We ran HSE06-D3(BJ)//r²SCAN+rVV10 on the reaction [C8H17S]* + Hf(NMe2)4 → NMe2* + [C8H17S]Hf(NMe2)3 (Hf(NMe2)4 = tetrakis(dimethylamido)hafnium) at a full inhibitor layer of 1-octanethiol (bound by OctSH + OH* → C8H17S* + H2O; 4.2 per nm²) on amorphous HfO₂ with 6.7 OH/nm² (1.19 nm² cell) (remark: not checked against measurements; a higher saddle may lie on the way; from a constrained structure, not a true saddle; one patch of a glass that a learned potential made) and found that its TS energy relative to separated reactants is 2.04 eV and its activation barrier relative to the adsorbed state is 2.68 eV.